DFT results

When Mg$_2$Sn$_2$As$_3$P [C2, No. 5] is calculated with r2SCAN+rVV10 and r2SCAN, the strongest Raman line is 192 cm-1, the strongest Raman line percent of area is 28, the strongest Raman line efficiency is 2700 ×10⁻⁹ per cm per sr, the total Raman efficiency is 9600 ×10⁻⁹ per cm per sr and the mean electronic permittivity is 9.22.
When MgTa$_2$O$_6$ [Pbcn, No. 60] is calculated with DFT-r2SCAN, the strongest Raman line is 910 cm-1, the strongest Raman line percent of area is 29, the strongest Raman line efficiency is 220 ×10⁻⁹ per cm per sr, the total Raman efficiency is 760 ×10⁻⁹ per cm per sr and the mean electronic permittivity is 4.19.
When IrNb$_3$(PO$_4$)$_6$ [R3, No. 146] is calculated with DFT-r2SCAN, the strongest Raman line is 1235 cm-1, the strongest Raman line percent of area is 50, the strongest Raman line efficiency is 7500 ×10⁻⁹ per cm per sr, the total Raman efficiency is 15000 ×10⁻⁹ per cm per sr and the mean electronic permittivity is 3.86.
When cristobalite-type BAsO$_4$ is calculated with DFT-r2SCAN, the strongest Raman line is 495 cm-1, the strongest Raman line percent of area is 44, the strongest Raman line efficiency is 210 ×10⁻⁹ per cm per sr, the total Raman efficiency is 470 ×10⁻⁹ per cm per sr and the mean electronic permittivity is 2.85.
When BaAs$_2$O$_6$ [C2/c, No. 15] is calculated with DFT-r2SCAN, the strongest Raman line is 882 cm-1, the strongest Raman line percent of area is 21, the strongest Raman line efficiency is 120 ×10⁻⁹ per cm per sr, the total Raman efficiency is 580 ×10⁻⁹ per cm per sr and the mean electronic permittivity is 3.17.
Measurements on SiC (α) find an electronic permittivity of 6.7 (from n squared). We ran DFT-r2SCAN on 21R-SiC and found that its strongest Raman line is 791 cm-1, its strongest Raman line percent of area is 32, its strongest Raman line efficiency is 47 ×10⁻⁹ per cm per sr, its total Raman efficiency is 150 ×10⁻⁹ per cm per sr and its mean electronic permittivity is 6.60.
We ran DFT-r2SCAN on IrTaO4 [I41md] and found that its strongest Raman line is 835 cm-1, its strongest Raman line percent of area is 55, its strongest Raman line efficiency is 7200 ×10⁻⁹ per cm per sr, its total Raman efficiency is 13000 ×10⁻⁹ per cm per sr and its mean electronic permittivity is 7.79.
We ran DFT-r2SCAN on Ho$_2$Ti$_2$O$_7$ [Fd-3m, No. 227] and found that its strongest Raman line is 312 cm-1, its strongest Raman line percent of area is 62, its strongest Raman line efficiency is 630 ×10⁻⁹ per cm per sr, its total Raman efficiency is 1000 ×10⁻⁹ per cm per sr and its mean electronic permittivity is 5.41.
We ran DFT-r2SCAN on Sr$_2$Cu$_2$SeSF$_2$ [P4mm, No. 99] and found that its strongest Raman line is 96 cm-1, its strongest Raman line percent of area is 43, its strongest Raman line efficiency is 630 ×10⁻⁹ per cm per sr, its total Raman efficiency is 1500 ×10⁻⁹ per cm per sr and its mean electronic permittivity is 5.11.
When WMo$_2$S$_6$ [P3m1, No. 156] is calculated with r2SCAN+rVV10 and r2SCAN, the strongest Raman line is 384 cm-1, the strongest Raman line percent of area is 24, the strongest Raman line efficiency is 800 ×10⁻⁹ per cm per sr, the total Raman efficiency is 3300 ×10⁻⁹ per cm per sr and the mean electronic permittivity is 10.83.
When CdZnTe$_2$ [I-42d, No. 122] is calculated with r2SCAN+rVV10 and r2SCAN, the strongest Raman line is 54 cm-1, the strongest Raman line percent of area is 60, the strongest Raman line efficiency is 440 ×10⁻⁹ per cm per sr, the total Raman efficiency is 740 ×10⁻⁹ per cm per sr and the mean electronic permittivity is 7.70.
In experiments on La2O3 (P-3m1), the electronic permittivity is 4 (refractive index squared). When hexagonal La2O3 [P-3m1] is calculated with DFT-r2SCAN, the strongest Raman line is 391 cm-1, the strongest Raman line percent of area is 55, the strongest Raman line efficiency is 280 ×10⁻⁹ per cm per sr, the total Raman efficiency is 510 ×10⁻⁹ per cm per sr and the mean electronic permittivity is 4.45.